Calculated properties

| Crystal | Space group | Method | B0 [GPa] |
|---|---|---|---|
| Li3Cd2SbO6 | Fddd, No. 70 | DFT-r2SCAN | 105 |